Compound  Case  Method  Remark  Lowest Wiberg bond order from W to the ligand's O  Highest Wiberg bond order from W to the ligand's O  W–oxo Wiberg bond index  W–O(H2O) WBI
aqueous species WO(HO₂)(O₂)₂(H₂O)⁻  distorted pentagonal bipyramidal, singlet, ligand bound by 5 O, protonated at O; ligand, in any protonation state: peroxide  ωB97M-V/SMD//B3LYP-D4 with no outer waters  a structure keeps a stray imaginary mode  0.61  0.70  1.73  0.15